Computed values

We ran r2SCAN+rVV10 on ordered In0.8Ga0.2Te (Cm) and found that its shear modulus is 14 GPa and its Young's modulus is 34 GPa.
We ran r²SCAN on Ba6Sr21O26 (Fm-3m) and found that its shear modulus is 50 GPa and its Young's modulus is 126 GPa.
When Sc12V8C19 (R3m) is calculated with r²SCAN, the shear modulus is 128 GPa and the Young's modulus is 311 GPa.
When zeta′-Ag2Ga is calculated with r²SCAN, the shear modulus is 29 GPa and the Young's modulus is 80 GPa.
We ran r²SCAN on Sr3CaHfO6 (R-3c) and found that its shear modulus is 57 GPa and its Young's modulus is 145 GPa.